Calculated properties

1. monoclinic Sr2(CO3)(SeO3) (P21/m): PBEsol magnetization M 0.00 μB/atom
2. Ca2MgN2 (Cmc21): r²SCAN+rVV10 atomic volume 14.6 A^3/atom
3. SnBrCl (P3m1): r2SCAN magnetization M 0.00 μB/atom
4. cubic Sr2Pd6B (strontium palladium boride) (Fm-3m): r2SCAN E_form -0.57 eV atom⁻¹
5. monoclinic PtUO4 (platinum uranium oxide) (C2/m), temperature: 600, doping: 20: r²SCAN's bands with HSE06's correction to the gap (with spin-orbit coupling) theoretical band gap with SOC (negative for band overlap) 1.76 eV
6. rhombohedral Cd3TeO6 (cadmium orthotellurate) (R-3): r2SCAN E_form -1.31 eV atom⁻¹
7. orthorhombic intermetallic Ra2Ag2Pb (Immm): r²SCAN+rVV10 theoretical electronic band gap 0.00 eV
8. Y2AlGe2 (Immm): r2SCAN v_F (rms) 5.57 10⁵ m/s
9. alpha-YbAlB4: r2SCAN E_form -0.51 eV atom⁻¹
10. TaSiC2 (P3m1): r²SCAN+rVV10, from the optical spectrum Drude plasma energy ħω_p 3.61 eV
11. rhombohedral BiAlTe (bismuth aluminum telluride) (R-3m): HSE06 with spin-orbit coupling HSE06+SOC band gap 0.00 eV, HSE06 topological band gap 0.00 eV
12. trigonal La4O4SeS (P-3m1): r²SCAN, of the electrons alone, at long wavelengths refractive index n 2.240, double refraction 0.022
13. orthorhombic TlCuHfTe3 (thallium copper hafnium telluride) (Cmcm): r²SCAN+rVV10 E_form -0.62 eV atom⁻¹
14. cubic intermetallic TiFeCo2 (Fm-3m): r²SCAN, from the Fermi surface directionally averaged Drude plasma energy 4.52 eV
15. MgB2O4 (C2/c): an optimally tuned hybrid theoretical electronic band gap 10.68 eV
16. trigonal PbGeClF3 (P3m1): r²SCAN+rVV10 magnetization M 0.00 μB/atom
17. monoclinic CaGa2Ge2O8 (P21/c): r2SCAN effective hole mass m_h* along the direction of largest mass 18.37 m_e, splitting between the top two valence bands at the VBM 0.08 eV, smallest vertical gap to the next band up among states near the conduction band edge 1.77 eV, minimum splitting between the top two valence bands near the VBM 0.00 eV, absolute CBM offset between spin channels 0.00 eV, abs(E_v↑ − E_v↓) 0.00 eV
18. monoclinic NaLiSiS3 (Cc): r2SCAN bulk modulus K 36 GPa
19. K4BaP2S (I4/mcm): r2SCAN magnetization M 0.00 μB/atom
20. tetragonal InSnTe2 (indium tin telluride) (I41/amd): r2SCAN mass per unit volume 6.50 g/cc, cohesive energy (E_coh) 2.86 eV atom⁻¹, DOS at the Fermi level 0.40 per eV per atom
21. monoclinic NbSe2Br2 (C2/m): optB86b-vdW mass per unit volume 5.32 g/cc
22. orthorhombic RaSrHf2O6 (radium strontium hafnium oxide) (Cmcm): r2SCAN mass per unit volume 8.81 g/cc, energy relative to competing phases 23 meV/atom, cohesive energy (E_coh) 6.89 eV atom⁻¹
23. orthorhombic TlIn2Br3 (thallium indium bromide) (Cmcm): DD-RSH-CAM with spin-orbit coupling theoretical electronic band gap 1.98 eV
24. rhombohedral CsI3O2 (R-3m): r²SCAN+rVV10 mass per unit volume 5.08 g/cc, energy relative to competing phases 174 meV/atom, cohesive energy (E_coh) 2.45 eV atom⁻¹
25. Bi2O2(C4O4) (C2/m): r²SCAN+rVV10 static dielectric constant 14.9
26. orthorhombic VCoB (vanadium cobalt boride) (Pnma): r2SCAN (remark: the magnetic order is undecided) magnetization M 0.15 μB/atom
27. K2Cu3S3 (P-62m): r2SCAN phonon-limited resistivity at 300 K along the most conductive direction (r2SCAN) 19.18 μΩ-cm, resistivity ratio of the least conductive to the most conductive direction at the r2SCAN level 944.37, r2SCAN electron-phonon resistivity at 77 K in the Ziman approximation 4.60 μΩ-cm, temperature coefficient of the phonon-limited resistivity at 300 K 0.38 % per K, r2SCAN Drude scattering time τ at 300 K 19.8 fs, r2SCAN plasma frequency 2.93 eV
28. orthorhombic K2Ni3S4 (potassium nickel sulfide) (Fddd): r2SCAN relative coherence contribution to the lattice thermal conductivity at 300 K (r2SCAN) 8 %, max/min LTC anisotropy at 300 K (DFT-r2SCAN + BTE) 7.30, lattice thermal conductivity along the least conductive direction at 300 K (BTE, r2SCAN) 0.44 W/(m K), r2SCAN average phonon linewidth-to-frequency ratio at 300 K 1.7 %, maximum directional lattice thermal conductivity at 300 K from the Boltzmann transport equation with r2SCAN 3.18 W/(m K), cutoff MFP giving half of the total lattice thermal conductivity at 300 K by the BTE with the r2SCAN meta-GGA 7.4 nm
29. rhombohedral Zr4CN3 (R-3m): PBEsol ω_ln 34.1 meV, London magnetic penetration depth of the defect-free crystal 35 nm, intrinsic coherence length ξ_0 160 nm, spread of SC gap Δ(k) over the FS 45 %, twice the first moment of the Eliashberg function α²F(ω) 1078 meV²
30. monoclinic Rb2SnCl4 (rubidium tin chloride) (C2/m): r²SCAN+rVV10 minimum optical phonon frequency at q = 0 -42 cm-1, frequency of the highest optical mode at the Γ point (LO–TO splitting included) 223 cm-1
31. orthorhombic RbVMoO6 (rubidium vanadium molybdenum oxide) (Pnma): r²SCAN, of the electrons alone, at long wavelengths refractive index n 1.882, double refraction 0.274
32. BaAl4O7 (C2/c): r2SCAN mass per unit volume 3.58 g/cc, energy relative to competing phases 16 meV/atom, cohesive energy (E_coh) 6.33 eV atom⁻¹